Simulation summary

additional N atom in a-Ta50C25N25, ensemble average over cells by r2SCAN (remark: not checked against measurements; a most stable site has a host atom moved to another place, and a lower one may have been missed; a cell of the glass isn't fully settled; the settled glass's own saddles weren't calculated, which makes the barrier unsure; leaves out a cell with no converged saddle; exchange with the host's own atoms wasn't searched, and may be easier; a learned potential made the glass) -> zero-point shift in the diffusion activation energy -0.02 eV